Calculated properties

Task: estimate the r2SCAN-D4/SMD//B3LYP-D4 with no outer waters result for the binding of F⁻ to [PbF2(H2O)] in water to give [PbF3]⁻ and H2O (remark: the same calculation in ωB97M-V/SMD missed its lab check; the method's mean absolute error on like measurements is 8.8 log units).
Answer: log K for binding at 25 °C 13.0

Q: What does LC-ωPBE-D3(BJ)/SMD//B3LYP-D4 with no outer waters give for CH5N binding to [Ga(H2O)6]³⁺ in water (giving [Ga(CH5N)(H2O)5]³⁺ + H2O) (ligand, in any protonation state: methylamine) (remark: the same calculation in ωB97M-V/SMD missed its lab check; the method's mean absolute error on like measurements is 8.8 log units)?
A: The log K for binding at 25 °C is 7.7.

Task: estimate the ωB97M-V/C-PCM//B3LYP-D4 with no outer waters result for the reaction [Zn(H2O)6]²⁺ + C3H5O3⁻ ⇌ [Zn(C3H5O3)(H2O)5]⁺ + H2O in aqueous solution (ligand, in any protonation state: L-lactate) (remark: the same calculation in ωB97M-V/SMD missed its lab check).
Answer: log K for binding at 25 °C 8.8

Task: estimate the PBE0-D3(BJ)/SMD//B3LYP-D4 with 12 explicit outer waters result for the aqueous equilibrium [Al(C2H3O2)(H2O)5]²⁺ + C2H3O2⁻ ⇌ [Al(C2H3O2)2(H2O)4]⁺ + H2O (ligand, in any protonation state: acetate) (remark: the same calculation in ωB97M-V/SMD missed its lab check; the method's mean absolute error on like measurements is 2.2 log units).
Answer: log K for binding at 25 °C 2.1

Task: estimate the ωB97M-V/SMD//B3LYP-D4 with no outer waters result for aqueous complex formation ([Fe(H2O)6]^2+ + C2H8N2 = [Fe(C2H8N2)(H2O)4]^2+ + 2 H2O) (ligand, in any protonation state: ethylenediamine) (remark: this method missed its lab check; the method's mean absolute error on like measurements is 8.1 log units).
Answer: log K for binding at 25 °C 10.2 and ΔG° of reaction at 25 °C -58.0 kJ mol⁻¹

Q: What does LC-ωPBE-D3(BJ)/SMD//B3LYP-D4 with no outer waters give for the aqueous equilibrium [Co(C2H7NO)(H2O)4]²⁺ + C2H7NO ⇌ [Co(C2H7NO)2(H2O)2]²⁺ + 2 H2O (ligand, in any protonation state: ethanolamine) (remark: the same calculation in ωB97M-V/SMD missed its lab check; the method's mean absolute error on like measurements is 8.8 log units)?
A: The log K for binding at 25 °C is 7.4.

Q: What does PBE0-D3(BJ)/SMD//B3LYP-D4 with no outer waters give for the ligand exchange reaction [Co(H2O)6]³⁺ + C3H3N2⁻ → [Co(C3H3N2)(H2O)5]²⁺ + H2O in water (ligand, in any protonation state: imidazole) (remark: the same calculation in ωB97M-V/SMD missed its lab check; the method's mean absolute error on like measurements is 8.8 log units; a ligand is largely a radical, so the oxidation state is only formal)?
A: The log K for binding at 25 °C is 40.6.

Q: What does LC-ωPBE-D3(BJ)/SMD//B3LYP-D4 with no outer waters give for [Cu(H2O)4]⁺(aq) + C6H4NO2⁻(aq) ⇌ [Cu(C6H4NO2)(H2O)](aq) + 3 H2O (ligand, in any protonation state: picolinate) (remark: the same calculation in ωB97M-V/SMD missed its lab check; the method's mean absolute error on like measurements is 8.8 log units; a structure keeps a stray imaginary mode)?
A: The log K for binding at 25 °C is 13.7.

Task: estimate the r2SCAN-D4/SMD//B3LYP-D4 with no outer waters result for the reaction [Ni(H2O)6]²⁺ + H2PO2⁻ ⇌ [Ni(H2PO2)(H2O)5]⁺ + H2O in aqueous solution (ligand, in any protonation state: hypophosphite) (remark: the same calculation in ωB97M-V/SMD missed its lab check; the method's mean absolute error on like measurements is 8.8 log units).
Answer: log K for binding at 25 °C 7.0

Q: What does PBE0-D3(BJ)/SMD//B3LYP-D4 with 12 explicit outer waters give for the reaction [Zn(H2O)6]²⁺ + CH3O3S⁻ ⇌ [Zn(CH3O3S)(H2O)5]⁺ + H2O in aqueous solution (ligand, in any protonation state: methanesulfonate) (remark: the same calculation in ωB97M-V/SMD missed its lab check; the method's mean absolute error on like measurements is 2.2 log units)?
A: The log K for binding at 25 °C is 1.1.

Task: estimate the LC-ωPBE-D3(BJ)/SMD//B3LYP-D4 with no outer waters result for the reaction [Fe(H2O)6]²⁺ + C6H5N3 ⇌ [Fe(C6H5N3)(H2O)5]²⁺ + H2O in aqueous solution (ligand, in any protonation state: benzotriazole) (remark: the same calculation in ωB97M-V/SMD missed its lab check; the method's mean absolute error on like measurements is 8.8 log units).
Answer: log K for binding at 25 °C 1.0

Task: estimate the r2SCAN-D4/SMD//B3LYP-D4 with no outer waters result for the aqueous equilibrium [Ce(H2O)8]³⁺ + Br⁻ ⇌ [CeBr(H2O)8]²⁺ (remark: the same calculation in ωB97M-V/SMD missed its lab check; the method's mean absolute error on like measurements is 8.8 log units; Ce's f orbital was held fixed, which can move it by several kJ/mol).
Answer: log K for binding at 25 °C 3.9